Simulation summary

HSE06 gives a (100) slab of Al₃PdSr in I4mm, tetragonal (8.7 Å film) (remark: doubtful: it includes the strain energy of another functional's geometry) a surface energy of 1.04 J/m2. PBEsol gives TaFeMg₂O₆ in R3, rhombohedral (remark: not the ground state) an E_f of -2.44 eV per atom. SevenNet-l3i5 (machine-learned potential) gives a neutral platinum interstitial (Ptᵢ) in PtZr₆Ge₂ in P31m, trigonal (27-atom cell, from the pure elements) a ΔE_f of -0.46 eV. HSE06 gives a (010) slab of Mo₄NbTi in Cmmm, orthorhombic (14.3 Å film) a calculated band gap of 0.00 eV. PBEsol predicts that a (110) slab of SnSi₃C₂Ge₂ in Fmm2, orthorhombic (12.3 Å film) has a calculated minimum direct band gap of 0.301 eV. rVV10 gives ZnPbTe₂ in P3m1, trigonal a volume of 35.7 Å3/atom. DD-r2SCANH predicts that an arsenic-for-antimony substitution (AsSb) (3-fold site) in stibnite (Sb₂S₃) (1 in 16) has a calculated largest eigenvalue gap in the neighborhood of the Fermi level of 1.744 eV and a calculated energy gap between occupied and unoccupied states of 1.744 eV. In the lab, undoped Sb2S3 (Pnma) shows a band gap of 1.78 eV (298 K, direct). rVV10 predicts that a tellurium-for-tantalum substitution (TeTa) (site 1 of 2) in 4Hb-TaS₂ (8.33% Te) has a density of electronic states g(E) within roughly 0.4 eV on either side of the Fermi level of 0.559 states/eV per atom.